DFT results

Crystal  Space group  Functional  Magnetic moment per atom [Bohr magnetons per atom]
hexagonal Rh₂SbTe₂  P6₃/mmc  r²SCAN  0.00